| Formula | System | Functional | Remark | Isotropic hf interaction constant a of ⁶⁹Ga [MHz] | Axial hyperfine coupling constant b of ⁶⁹Ga (with A∥ = a + 2b) [MHz] |
|---|---|---|---|---|---|
| wurtzite gallium nitride | Ca_{Ga}-Mn_{Ga} associate, charge 0, spin 3/2, about Cs symmetry, nucleus: Ga with 4 N at 1.92 to 1.97 Å, 3.23 Å from the atom with the most spin, mean of 2 alike | PBEsol on HSE06 geometries | the isotropic part lacks core polarization | 35.3 | 2.61 |